Calculated properties

According to PET-MAD-S 1.6 (machine-learned potential), tetragonal Ag-Pt compound Ag₃Pt (space group I4/mmm) has a lowest optical phonon at the zone centre (negative if imaginary) of 106.1 cm⁻¹. According to GGA-PBEsol, cubic inverse perovskite Ca₃GeO (+1.5% uniaxial strain along [001], other dimensions held) has a lowest optical phonon at the zone centre (negative if imaginary) of 98.37 cm⁻¹. At the PET-OMAD-S (machine-learned potential) level, InGa3PAs3 (space group P3m1) shows a lowest optical phonon at the zone centre (negative if imaginary) of 38.41 cm⁻¹. At the HSE level, B3 zinc monoxide (+2.4% uniaxial strain along [001], other dimensions held) shows a lowest optical phonon at the zone centre (negative if imaginary) of 365.1 cm⁻¹. At the GGA-PBEsol level, tetragonal Nb-Ru-Cu compound Nb₂RuCu (space group P4/mmm) shows a lowest optical phonon at the zone centre (negative if imaginary) of 136.2 cm⁻¹. At the r²SCAN level, CsRhS2 (space group R-3m) shows a lowest optical phonon at the zone centre (negative if imaginary) of 66.44 cm⁻¹, a mean lattice thermal conductivity at 300 K of 7.481 W/(m K), a lattice thermal conductivity across the c axis at 300 K of 9.885 W/(m K), a lattice thermal conductivity along the c axis at 300 K of 2.672 W/(m K) and a mean lattice thermal conductivity at 300 K with a single isotope of each element of 7.517 W/(m K). According to r²SCAN, cubic Ti-Ir-Pt compound TiIr₄Pt (space group F4̄3m) has a lowest optical phonon at the zone centre (negative if imaginary) of -109.7 cm⁻¹. At the HSE level, ZrRuFeSn (space group F-43m) shows a lowest optical phonon at the zone centre (negative if imaginary) of 196.9 cm⁻¹. According to r²SCAN, tetragonal Fe-Rh-Al compound FeRh₃Al₂ (space group P4/mmm) (+1.5% uniaxial strain along [100]) has a lowest optical phonon at the zone centre (negative if imaginary) of 116.5 cm⁻¹. According to MACE-MPA-0 (machine-learned potential), MoWAl (space group Fmm2) has a lowest optical phonon at the zone centre (negative if imaginary) of 92.31 cm⁻¹. At the r²SCAN level, tetragonal Cu₂O₄Si (space group I4̄2d) (+0.8% biaxial strain in the (001) plane) shows a lowest optical phonon at the zone centre (negative if imaginary) of -57.63 cm⁻¹. At the MACE-MPA-0 (machine-learned potential) level, tetragonal Li-Pd-Zn compound Li₂Pd₃Zn (space group P4/mmm) shows a lowest optical phonon at the zone centre (negative if imaginary) of 79.32 cm⁻¹.